Calculated properties

At the mTASK level, Mo3AsP2 (R32) (R32 chemical order, 58% hetero-pairs) shows a DOS within ~0.4 eV of EF of 0.365 states/eV per atom.
According to rev-vdW-DF2, ScBN2 (P3m1) (in the AlBN2 lattice) has a DOS within ~0.4 eV of EF of 0.755 states/eV per atom.
At the r2SCAN+rVV10 level, Co3Ga2SnGe (C2/c) (NSP calculation) shows a DOS within ~0.4 eV of EF of 0.579 states/eV per atom.
At the DFT (LDA) level, 4H(a)-TaSe2 (+4.5% equibiaxial strain in (0001)) shows a DOS within ~0.4 eV of EF of 0.737 states/eV per atom.
At the DFT (PBEsol) level, MgNi2Te3 (P6322) (+0.8% equibiaxial strain in (0001)) shows a DOS within ~0.4 eV of EF of 0.593 states/eV per atom, a strain energy of 0.928 meV atom⁻¹ and a direction-averaged in-plane stress σip (positive for tension) of 0.939 GPa.
At the hybrid DFT (HSE06) level, FeCo9Pt2 (P3m1) (+2% equibiaxial strain in (11-20)) (remark: doubtful: the cells may be in different spin or electronic states, so their differences needn't come from the stated change) shows a DOS within ~0.4 eV of EF of 0.266 states/eV per atom, a spin polarization P close to the Fermi level of -14.31 % and a largest atomic spin magnetic moment of 3.166 μB.
According to hybrid DFT (HSE06), In5GaP2As4 (P4mm) has a DOS within ~0.4 eV of EF of 0.390 states/eV per atom.
According to DFT (r2SCAN), Mg6Zn4CdSi (Cmmm) (remark: doubtful) has a DOS within ~0.4 eV of EF of 0.295 states/eV per atom.
At the HSE03 level, TaSn3S8 (P-3m1) shows a DOS within ~0.4 eV of EF of 0.142 states/eV per atom.
According to DFT (r2SCAN), Zr4Ti4CdAg3 (I4mm) has a DOS within ~0.4 eV of EF of 0.828 states/eV per atom.
According to r2SCAN+SOC, Mo2AuSe4 (Fd-3m) (remark: not the ground state) has a DOS within ~0.4 eV of EF of 0.417 states/eV per atom, a largest atomic spin magnetic moment of 2.330 μB and a maximum absolute local orbital moment of 0.042 μB.
According to optB86b-vdW+U, MnGa2PO8 (Cmmm) has a DOS within ~0.4 eV of EF of 0.414 states/eV per atom, a spin polarization P close to the Fermi level of 31.68 % and a largest atomic spin magnetic moment of 2.982 μB.
According to hybrid DFT (HSE06), Sc2Zn3Si (Fmmm) has a DOS within ~0.4 eV of EF of 0.439 states/eV per atom.
According to DFT (PBEsol), CeAgCd2 (Fm-3m) has a DOS within ~0.4 eV of EF of 2.447 states/eV per atom, a spin polarization P close to the Fermi level of 54.07 % and a largest atomic spin magnetic moment of 0.639 μB.
According to DFT (PBEsol), SrCaCoMoO6 (I-4) has a DOS within ~0.4 eV of EF of 0.358 states/eV per atom and a largest atomic spin magnetic moment of 2.556 μB.
At the DFT (r2SCAN) level, Sr2NiO3Br (P4/nmm) shows a DOS within ~0.4 eV of EF of 0.268 states/eV per atom, a spin polarization P close to the Fermi level of 53.20 %, a G_VRH of 29.56 GPa, a polycrystalline Young's modulus (Hill) of 71.16 GPa, an elastic stiffness c11 of 139.8 GPa and an elastic stiffness c12 of 48.23 GPa.
At the r2SCAN+D3(BJ) level, Ta2Pt2S6TeSe (Cm) shows a DOS within ~0.4 eV of EF of 0.372 states/eV per atom.
At the DFT (PBEsol) level, Zr4Ni5Ag3Sn4 (P-43m) (in the Zr4Ag3Pd5Sn4 lattice) shows a DOS within ~0.4 eV of EF of 0.424 states/eV per atom.
According to DFT (PBEsol), Nb4GaC3 (P63/mmc) (-0.8% equibiaxial strain in (0001)) has a DOS within ~0.4 eV of EF of 0.305 states/eV per atom, a strain energy of 2.521 meV atom⁻¹ and a direction-averaged in-plane stress σip (positive for tension) of -3.774 GPa.
According to r2SCAN+D3(BJ), W4Te7S (Pm) (-0.75% equibiaxial strain in (001)) has a DOS within ~0.4 eV of EF of 0.219 states/eV per atom, a strain energy of 1.543 meV atom⁻¹ and a direction-averaged in-plane stress σip (positive for tension) of -1.407 GPa.
At the r2SCAN+rVV10 level, Hf4CB (I41md) shows a DOS within ~0.4 eV of EF of 0.629 states/eV per atom.
At the DFT (r2SCAN) level, Ti8SnGeN4O2 (Imm2) (-3.6% biaxial strain in the (001) plane, other dimensions held) shows a DOS within ~0.4 eV of EF of 0.463 states/eV per atom and a direction-averaged in-plane stress σip (positive for tension) of -20.61 GPa.
According to MN12-SX, ZrNbC (P-3m1) has a DOS within ~0.4 eV of EF of 0.441 states/eV per atom.
At the DFT (PBEsol) level, ZrMn2Cu3 (P4/mmm) shows a DOS within ~0.4 eV of EF of 0.952 states/eV per atom and a largest atomic spin magnetic moment of 3.334 μB.
According to r2SCAN+rVV10, Hf2TaVS8 (P3m1) (in the Hf2TaZrS8 lattice) (remark: doubtful) has a DOS within ~0.4 eV of EF of 0.350 states/eV per atom.
At the HSE12 level, Cu2Sn2Te3 (P21/c) shows a DOS within ~0.4 eV of EF of 0.122 states/eV per atom.
At the hybrid DFT (HSE06) level, Cu3GeTe2 (P63/mmc) (in the Ni3GeTe2 lattice) shows a DOS within ~0.4 eV of EF of 0.284 states/eV per atom.
According to LAK, CrPtPdNi (P2/m) has a DOS within ~0.4 eV of EF of 0.765 states/eV per atom, a spin polarization P close to the Fermi level of -13.22 % and a largest atomic spin magnetic moment of 3.516 μB.
According to rev-vdW-DF2, Hf2S3Te (C2/m) (uniaxial strain ε = +2% along [010]) has a DOS within ~0.4 eV of EF of 0.128 states/eV per atom, a strain energy of 2.599 meV atom⁻¹ and a uniaxial normal stress (compression negative) of 1.907 GPa.
According to MVS, ScMnPb (Pnma) has a DOS within ~0.4 eV of EF of 0.679 states/eV per atom and a largest atomic spin magnetic moment of 3.922 μB.
At the DFT (PBEsol) level, NbAuGa (P-6m2) shows a DOS within ~0.4 eV of EF of 0.624 states/eV per atom, a G_VRH of 72.49 GPa, a polycrystalline Young's modulus (Hill) of 191.5 GPa, an elastic stiffness c11 of 284.0 GPa, an elastic stiffness c12 of 164.9 GPa and an elastic stiffness c13 of 117.4 GPa.
According to DFT (r2SCAN), WCoGe (Pnma) (on the lattice of VCoGe) has a DOS within ~0.4 eV of EF of 0.653 states/eV per atom.